[DFT (r2SCAN)] one H substituting for O in amorphous In-Ga-Zn oxide (In:Ga:Zn = 1:1:2), charge state q = +1, hydrogen forming 1.68 and 1.77 Å bonds to Zn and a bond of 2.25 Å to In, with its nearest O at 2.73 Å (remark: a learned potential made the glass; this method's wavenumbers just missed their lab check): highest harmonic wavenumber of H = 1362 cm-1, Bader charge of H = -0.45 e
[DFT (r2SCAN)] hydrogen–vacancy complex (one H in V_O) in amorphous InGaZnO₄ quenched at a rate of 270 K ps⁻¹, H bound to Ga/Zn at 1.70/1.76 Å, q = -1, no O closer to H than the one at 2.59 Å (remark: a learned potential made the glass; this method's wavenumbers just missed their lab check): highest harmonic wavenumber of H = 1423 cm-1, Bader charge of H = -0.46 e